Crystal; Space group; Case; Theory; Result
RuMoGe4; P2_1/m, monoclinic; -; PBEsol; formation energy from the elements -0.19 eV/atom
Cu5Sb; C2/m; As substituting for Sb, 1 in 6; PET-OMAD-S (machine-learned potential); substitutional energy -0.09 eV
Cs2Cd2OSe2; C2/m; (010) surface, 10.8 Å film; LDA; IP 4.71 eV
Mg3Pd12Al; P4/mmm; neutral Al-on-Mg antisite (site 2 of 2), 32-atom cell; r2SCAN; density of states N(E) averaged over approximately E_F ± 0.4 eV 0.776 states/eV per atom
BaTeI; Immm; (010) surface, 16.2 Å film; HSE12; E_vac − E_CBM 3.21 eV
Ta3As; P1, triclinic; C_{i}^{0}, in the arsenic-rich limit, using a cell of 32 atoms; PBEsol; energy of formation 0.61 eV
TiTcPtAl; F-43m; -; PBEsol; bulk modulus 224 GPa
ZrMgSb; P4/nmm, tetragonal; -; LDA; density of states N(E) averaged over approximately E_F ± 0.2 eV 0.291 states/eV per atom